Computed values

With TPSS, we obtain for AlBa3PO7 (P63mc, No. 186) a hole mass (harmonic mean over directions) of 1.371 m_e.

Calculations on GeSiO4 (P21/c) (on the lattice of SnSiO4) with r2SCAN (remark: doubtful) yield a hole mass (harmonic mean over directions) of 0.795 m_e.

Calculations on HgMg3STe3 (Pmm2, No. 25) with PBE yield a hole mass (harmonic mean over directions) of 0.329 m_e.

With r2SCAN+rVV10, we obtain for cubic GeTiO3 (remark: doubtful) a hole mass (harmonic mean over directions) of 1.434 m_e.

With PBE, we obtain for silicon dioxide (C2, No. 5) (+0.75% (001) biaxial strain) (remark: doubtful) a hole mass (harmonic mean over directions) of 4.707 m_e.

With PBE+D3, we obtain for Ga2Al3Sb5 (I-4m2) (at 6 GPa) a hole mass (harmonic mean over directions) of 0.167 m_e.

With PBEsol, we obtain for lanthanum lutetium oxide (P3m1, No. 156) (remark: doubtful) a hole mass (harmonic mean over directions) of 1.087 m_e.

Calculations on LiBGeO4 (I-4, No. 82) (-1.2% (001) biaxial strain) with r2SCAN+D3(BJ) (remark: doubtful) yield a hole mass (harmonic mean over directions) of 3.635 m_e.

Calculations on Al3GaIn2P6 (P-4m2, No. 115) (-3% (110) biaxial strain) with PBE yield a hole mass (harmonic mean over directions) of 0.267 m_e.

Calculations on Sn2ScKO6 (Amm2, No. 38) (at the lattice parameters of KScTi2O6) with PBE yield a hole mass (harmonic mean over directions) of 1.545 m_e.

Calculations on chlorargyrite (silver(I) chloride) (at a pressure of 1 GPa) with PBE yield a hole mass (harmonic mean over directions) of 0.679 m_e.

Calculations on lanthanum scandate (P3m1, No. 156) with LDA yield a hole mass (harmonic mean over directions) of 2.093 m_e.

With PBEsol, we obtain for rock-salt lithium chloride (Fm-3m, No. 225) (remark: doubtful) a hole mass (harmonic mean over directions) of 1.108 m_e.

With PBEsol, we obtain for Ga2In2P3As (Pmm2, No. 25) a hole mass (harmonic mean over directions) of 0.117 m_e.

Calculations on Al2Ga4P3As3 (Cm, No. 8) (+1% axial strain in the [010] direction) with PBE yield a hole mass (harmonic mean over directions) of 0.207 m_e, an energy relative to the unstrained cell of 0.745 meV/atom and a uniaxial stress, positive in tension of 1.142 GPa.

With mBJ, we obtain for AlIn3Sc3N7 (Cm, No. 8) (+3% (001) biaxial strain) a hole mass (harmonic mean over directions) of 0.893 m_e.

With PBE, we obtain for Al3PAsSb (P3m1, No. 156) a hole mass (harmonic mean over directions) of 0.252 m_e.

With GFN1-xTB (tight binding), we obtain for SnSi4C5 (I-4m2, No. 119) (+3% (100) biaxial strain) (remark: doubtful) a hole mass (harmonic mean over directions) of 0.828 m_e.

With r2SCAN, we obtain for NbScBa2O6 (P4/mmm, No. 123) (+3% axial strain in the [110] direction) (remark: doubtful: two programs disagree under PBEsol) a hole mass (harmonic mean over directions) of 1.672 m_e.

With PBE+D3(BJ), we obtain for ZnSnO2 (P4mm, No. 99) (at a pressure of 1 GPa) (remark: doubtful) a hole mass (harmonic mean over directions) of 0.714 m_e.

With TASK, we obtain for GaAlSb2 (P-4m2, No. 115) a hole mass (harmonic mean over directions) of 0.147 m_e.

Calculations on ZrO2 (P42/nmc) (+1% uniaxial strain along [001], other dimensions held) with LAK (remark: doubtful) yield a hole mass (harmonic mean over directions) of 1.367 m_e.

With LDA, we obtain for Cu3TeS3Cl (R3m, No. 160) ((11-20) biaxial strain, ε_∥ = +1%, ε_⊥ = 0) a hole mass (harmonic mean over directions) of 0.900 m_e.

With PBE, we obtain for rhombohedral lanthanum aluminum oxide a hole mass (harmonic mean over directions) of 1.636 m_e.

With optB88-vdW, we obtain for Ge3SSe2 (I4/mmm) (remark: doubtful: the gap is so narrow that the bands may be inverted) a hole mass (harmonic mean over directions) of 0.057 m_e.

With LAK, we obtain for SnHfSi2O8 (P3, No. 143) (at a pressure of 4 GPa) a hole mass (harmonic mean over directions) of 2.636 m_e.

With PBEsol+D3(BJ), we obtain for strontium selenogallate (Cccm, No. 66) (remark: doubtful) a hole mass (harmonic mean over directions) of 0.672 m_e.

With SCAN, we obtain for KAs4O6I (P6/mmm, No. 191) (+1% (0001) biaxial strain) a hole mass (harmonic mean over directions) of 1.132 m_e.

Calculations on scandium oxyorthosilicate (Cmc21, No. 36) with PBE (remark: doubtful) yield a hole mass (harmonic mean over directions) of 3.663 m_e.

Calculations on sodium antimony disulfide (R-3m, No. 166) with PBEsol (remark: doubtful) yield a hole mass (harmonic mean over directions) of 0.698 m_e.

Calculations on AlInP2 (Pmn21, No. 31) with PBE yield a hole mass (harmonic mean over directions) of 0.290 m_e.

With LDA, we obtain for SnZrHfS6 (P3m1, No. 156) a hole mass (harmonic mean over directions) of 0.652 m_e.